1. amorphous In-Ga-Zn oxide (In:Ga:Zn = 5:1:6), In atom (bonded to 5 O; 3.86 Å from the defect) at interstitial H (charge +1; as a hydroxyl; nearest metals Zn at 2.4 Å, Ga at 2.6 Å, Zn at 2.6 Å, Zn at 2.7 Å and In at 2.8 Å): HSE06 on r2SCAN geometries (remark: such values missed their lab check, which had only other elements; a learned potential made the glass) ¹¹⁵In C_Q -273 MHz
2. OOH(ads) on O-precovered Rh(111) with an O areal density of 11.9 × 10^14 cm⁻², A = 1.01 nm²: r2SCAN+rVV10//rev-vdW-DF2 (remark: the same calculation in rev-vdW-DF2 missed its lab check on clean surfaces; the layer rearranges into a higher form than its reference, and a lower one may exist; an adsorbed state may be short-lived; a bond is so stretched that an adsorbate may be little more than its pieces; includes a transfer of charge that depends on the cell, and is probably overstated; the slab's lower magnetic state isn't used) shift in adsorption energy vs. the clean surface (positive if weaker) 0.69 eV
3. polar Pca2_1 Hf0.5Zr0.5O2(001) slab between the (110) faces of two molybdenum electrodes shorted together, 8 cation planes thick, ordered alloy, bcc Mo strained to fit the film, abrupt single-domain model, polarization counted from cubic fluorite, with Zr in place of all the outermost cations at its top interface, polarized away from the top interface, planes counted from the interface that the polarization points away from: r2SCAN+rVV10 (remark: not checked against measurements) mean cation Bader charge q_Bader in cation plane 7 2.66 e, mean cation Bader charge q_Bader in cation plane 8 2.27 e
4. zirconium-doped, cation-deficient Al0.75Sc0.25N, hexagonal BN-like polymorph with planarity enforced, 6.25% dopant and 2.08% compensating vacancies on cation sites, εxx = εyy = 0% referred to the wurtzite phase's (0001) plane, one SQS realization, Al32Sc12Zr3N48: DFT (r2SCAN) (remark: not checked against measurements) relative energy (wurtzite film = 0) 209.2 meV per formula unit
5. amorphous InGaZnO_x (In/Ga/Zn molar ratio 2/3/1), O atom (bonded to 2 Ga and 1 Zn; 3.33 Å from the defect) at interstitial H (charge +1; as a hydroxyl; nearest metals Zn at 2.3 Å, Ga at 2.6 Å, In at 2.6 Å, In at 2.7 Å and Ga at 2.9 Å): DFT (r2SCAN) (remark: such values missed their lab check; a learned potential made the glass) ¹⁷O quadrupole coupling constant (C_Q) 4.74 MHz, ηQ 0.53
6. m-HfO2(-111) fluorinated to 18.3 F per nm², reaction Hf(NH2)4* → Hf vacancy + Hf(NH2)4(g) at a top Hf atom (originally bonded to 6 F; already out on the surface, 6.3 Å from its lattice site), with surface reconstruction, 1.31 nm² surface cell: r2SCAN+rVV10 (remark: not checked against measurements; the surface has many rebuilt forms, and lower ones may exist; the surface is metastable, as it has a lower form) E_des of the etch product 4.25 eV
7. oxygen vacancy in amorphous Ga–Zn–O (Ga:Zn = 1:1), site-averaged (3 sites), O site coordinated by 1 Ga + 2 Zn, EF = E_CBM, reference ½O2: hybrid DFT (HSE06) (remark: a learned potential made the glass; not checked against measurements) ΔEf (charge +2) 4.52 eV
8. amorphous InGaZnO_x (In/Ga/Zn molar ratio 2/1/2), O atom (bonded to 2 In and 1 Zn; 3.93 Å from the defect) at interstitial H (charge +1; as a hydroxyl; nearest metals In at 2.6 Å, In at 2.7 Å, Ga at 2.7 Å, In at 2.8 Å and In at 3.0 Å): DFT (r2SCAN) (remark: such values missed their lab check; a learned potential made the glass) ¹⁷O quadrupole coupling constant (C_Q) 5.11 MHz, ηQ 0.55
9. the reaction MoO2I2* + Si* → MoO2I* + SiI* on Mo(321) precovered with 5.4 Si per nm², 1.11 nm² cell: r2SCAN+rVV10//rev-vdW-DF2 (remark: the same calculation in rev-vdW-DF2 missed its lab check on clean surfaces' barriers; it may split as it lands) activation barrier from reactants adsorbed at infinite separation 0.79 eV
10. reaction Ir(cod)Cp(g) + 33/2 O2(g) → Ir(s) + 13 CO2(g) + 3/2 H2(g) + 7 H2O(g), cod: 1,5-cyclooctadiene: CCSD(T) with measured sublimation enthalpies ΔH_rxn(298 K) -72.23 eV
11. substitutional hydrogen on an oxygen site, H_O, in amorphous indium gallium zinc oxide (In:Ga:Zn = 1:2:1), mean over 4 sites with 1 In + 1 Ga + 1 Zn around the site: hybrid DFT (HSE06) (remark: a learned potential made the glass; not checked against measurements; leaves out levels buried in the valence band; some of its traps are shallow in r2SCAN, and may ionise in a larger cell) occupied defect Kohn–Sham eigenvalue relative to the CBM, charge -1 -1.08 eV
12. heavily doped InGaZnO4 (R3m) in which 1.4×10²¹ phosphorus atoms per cm³ replace 11.1% of the zinc atoms, crystalline, separate Ga and Zn layers, periodic dopants (q = 0, site sym. m), undoped r2SCAN cell, w/o SOC: TASK on r2SCAN geometries (remark: not checked against measurements; the host is distorted throughout the cell; another form is close in energy, and other methods may prefer it) Fermi level position above the CBM (pristine host, same electron density, compensating jellium) 1.262 eV